DFT results

MoSe2 (molybdenum(IV) selenide), sheet, +1.2% in-plane uniaxial strain perpendicular to the shortest lattice vector by DFT-LDA => me* 0.53 m₀
Cu2TlSe2 (I4/mmm), -2.4% biaxial strain parallel to (100) by r2SCAN+rVV10 => N(E) within ~0.2 eV of EF 0.462 states/eV per atom
CoNiSi2Bi2 (R3m) by MACE-MPA-0 (machine-learned potential) (remark: without LO-TO splitting) => top zone-centre optical mode 254 cm⁻¹
RbGaCuN2 (P-4m2), +2% uniaxial strain along [001] by PET-OMat-S (machine-learned potential) => atomic volume 18.0 A^3/atom
VS2 (vanadium(IV) sulfide), sheet by LDA (VWN) => maximum local spin moment 0.527 μB
Hf5TiN6 (P4/mmm), +2% strain along the [100] axis, no transverse cell relaxation by PET-OMAD-S (machine-learned potential) => total energy per atom referenced to zero strain 5.985 meV per atom, uniaxial stress (tension positive) 8.512 GPa
PbZnSnSe4 (I-4), -2% [001] uniaxial strain by DFT (PBEsol) => atomic volume 30.1 A^3/atom
SrMn2Nb2O9 (Cmc2_1) by PBE+U => net spin moment 0.57 μ_B/atom
Al2In2BiAs2Sb (Pmm2), -1% [010] uniaxial strain by PBE+D3 => atomic volume 29.4 A^3/atom
YLuAl2O6 (P-3m1), at 5 GPa by DFT (PBE) => theoretical min. direct gap 4.303 eV
SnGeSi2O8 (Immm) by DFT (PBE) (remark: without LO-TO splitting) => top zone-centre optical mode 842 cm⁻¹
wurtzite boron monoarsenide (P6_3mc), +1% biaxial strain parallel to (0001) by DFT (PBE) => low-frequency dielectric constant 9.8
ZrTiNb2N4 (R3m) by DFT (PBEsol) => theoretical energy band gap 0.00 eV
Zn4S3Se (P3m1) by DFT-LDA => atomic volume 19.5 A^3/atom
Na2LaYO4 (C2/m), -3% [100] uniaxial strain by SevenNet-l3i5 (machine-learned potential) => atomic volume 15.1 A^3/atom
MnZnO2 (Pmc2_1), (001) biaxial strain, ε∥ = -3%, ε⊥ = 0 by DFT (PBE) => mean nearest-neighbour distance 1.982 Å, minimum first-shell coordination distance d_min of O 1.967 Å, d_max from O to its first coordination shell 2.025 Å
Al2NP (R3m), -2% [1-100] uniaxial strain by DFT (PBEsol) => a-axis length 3.403 Å, c 17.47 Å, theoretical density 2.774 g/cm^3, mean nearest-neighbour distance 2.018 Å, minimum first-shell coordination distance d_min of P 2.246 Å, d_max from P to its first coordination shell 2.342 Å
In2GaP3 (Imm2) by optB88-vdW (remark: without LO-TO splitting) => top zone-centre optical mode 356 cm⁻¹
WSe2 (tungsten(IV) selenide), sheet by DFT-LDA => mean 2D Young's modulus 130.2 N/m
K2CuAs (Cmcm), at 1.5 GPa by DFT (PBE) => d_max from Cu to its first coordination shell 2.345 Å, relative volume variation -6.131 %
Pb4SnTe5 (I4/mmm) by PET-MAD-S 1.6 (machine-learned potential) => stiffness matrix element C44 9.86 GPa, Voigt-Reuss-Hill Poisson ratio ν_VRH 0.277, polycrystalline longitudinal sound velocity 2.938 km/s, transverse sound velocity vt of the polycrystalline aggregate 1.632 km/s, elastic Debye temperature θD 166.0 K
MgSO4 (anhydrous magnesium sulfate) (Cmcm), -1.5% [010] uniaxial strain by DFT (PBEsol) => theoretical min. direct gap 5.727 eV
NbReS4, sheet by hybrid DFT (HSE06) (remark: doubtful) => electron affinity χ 4.28 eV
WGeSi (I4mm), -1% biaxial strain parallel to (001) by PET-OMat-S (machine-learned potential) => total energy per atom referenced to zero strain 4.050 meV per atom, mean in-plane stress (negative in compression) -4.508 GPa
InAlO3 (R3m), -2% biaxial strain parallel to (11-20) by DFT (PBEsol) => me* 0.27 m₀
Pb3Ge5 (Cm) by PET-MAD-S 1.6 (machine-learned potential) => bulk modulus K 48 GPa
PtH4 (I4_1md), +2% biaxial strain parallel to (001) by DFT (PBEsol) => total energy per atom referenced to zero strain 1.551 meV per atom, mean in-plane stress (negative in compression) 1.712 GPa
wurtzite gallium monoarsenide (P6_3mc) by DFT-LDA => bulk modulus K 74 GPa [lab value: GaAs (phase not stated): bulk modulus = 75.5 GPa (298 K, cubic, from single-crystal elastic constants)]
VTa2NbO8 (Pmmm) by DFT (PBEsol) => N(E) within ~0.4 eV of EF 0.486 states/eV per atom, spin polarization near EF 40.54 %, maximum local spin moment 1.505 μB
Cd4PTe2Br (Pmm2) by GLLB-SC => mh* (harmonic average over directions) 0.368 m₀
half-Heusler IrMnSb (F-43m) by MACE-MPA-0 (machine-learned potential) => atomic volume 19.0 A^3/atom
rock-salt columbium carbide (Fm-3m), -0.8% biaxial strain parallel to (001) by DFT (PBE) (remark: without LO-TO splitting) => top zone-centre optical mode 543 cm⁻¹ [lab value: unstrained NbC (Fm-3m): zone-centre TO phonon = 17 THz (zone-centre optical mode, TO and LO not distinguished)]